Calculations on FePdSi [P4/nmm] with r²SCAN yield a density of states at the Fermi level of 0.23 per eV per atom.
With r²SCAN, we obtain for TaNb4V [P4/mmm] a density of states at the Fermi level of 1.22 per eV per atom.
With r²SCAN, we obtain for Zr2PdZn6 [P-3m1] a density of states at the Fermi level of 0.50 per eV per atom.
With r²SCAN, we obtain for hexagonal CoNiP [P-62m] a density of states at the Fermi level of 0.28 per eV per atom.
With r²SCAN, we obtain for Ba2Rh2Cu [Immm] a density of states at the Fermi level of 0.70 per eV per atom.
With r²SCAN, we obtain for La2Ag3Al [Fmmm] a density of states at the Fermi level of 0.80 per eV per atom.
Calculations on CsNa2Si17 [Fd-3m] with r²SCAN yield a density of states at the Fermi level of 0.26 per eV per atom.
With r²SCAN, we obtain for BaRuZn2In [P4/mmm] a density of states at the Fermi level of 0.37 per eV per atom.
With r²SCAN, we obtain for Sc2MgInN [P4/mmm] a density of states at the Fermi level of 0.096 per eV per atom.
With r²SCAN, we obtain for SrCaAu2Ge2 [P-3m1] a density of states at the Fermi level of 0.33 per eV per atom.
With r²SCAN, we obtain for Mg2Pd3Sn2 [R3m] a density of states at the Fermi level of 0.37 per eV per atom.
With r²SCAN, we obtain for Zr4W2Ga3C3 [C2/c] a density of states at the Fermi level of 0.30 per eV per atom.
Calculations on LaPd6Sn [P4/mmm] with r²SCAN yield a density of states at the Fermi level of 0.24 per eV per atom.
Calculations on MoZn2Al [P4/mmm] with r²SCAN yield a density of states at the Fermi level of 0.49 per eV per atom.
With r²SCAN, we obtain for La5Ge5Si2 [C2/m] a density of states at the Fermi level of 0.44 per eV per atom.
Calculations on Y2Fe3Al14 [P6_3/mmc] with r²SCAN yield a density of states at the Fermi level of 0.39 per eV per atom.
With r²SCAN, we obtain for TiRuRhZn [F-43m] a density of states at the Fermi level of 0.69 per eV per atom.
Calculations on Sc5Mn2C7 [Cmmm] with r²SCAN yield a density of states at the Fermi level of 0.21 per eV per atom.
With r²SCAN, we obtain for Ca4In3 [R-3m] a density of states at the Fermi level of 0.45 per eV per atom.
Calculations on Ag3Au4Zn4 [P-1] with r²SCAN yield a density of states at the Fermi level of 0.24 per eV per atom.
Calculations on Ni4GaP [Pmc2_1] with r²SCAN yield a density of states at the Fermi level of 0.29 per eV per atom.
Calculations on Sr3Pd4Al7 [C2/m] with r²SCAN yield a density of states at the Fermi level of 0.41 per eV per atom.
Calculations on BaIr2GaSi [P4/nmm] with r²SCAN yield a density of states at the Fermi level of 0.33 per eV per atom.
Calculations on Cu4AgZn2 [Immm] with r²SCAN yield a density of states at the Fermi level of 0.28 per eV per atom.
Calculations on CsPb2HgBr8 [P-1] with r2SCAN+rVV10 yield a density of states at the Fermi level of 0.041 per eV per atom.
Calculations on Ba3Sr6Pt [R-3m] with r²SCAN yield a density of states at the Fermi level of 0.71 per eV per atom.
Calculations on AgPdSe4 [P2/c] with r²SCAN yield a density of states at the Fermi level of 0.69 per eV per atom.
Calculations on YV2Pd9 [P4/mmm] with r²SCAN yield a density of states at the Fermi level of 0.49 per eV per atom.
Calculations on Ni3Sb2Se2 [C2/m] with r²SCAN yield a density of states at the Fermi level of 0.60 per eV per atom.
With r²SCAN, we obtain for ordered TiGa1.5Al0.5 [Cmmm] a density of states at the Fermi level of 0.36 per eV per atom.
Calculations on V3Mo2B6 [Cmmm] with r²SCAN yield a density of states at the Fermi level of 0.50 per eV per atom.
Calculations on Rh5BeGa4 [P4/mmm] with r²SCAN yield a density of states at the Fermi level of 0.20 per eV per atom.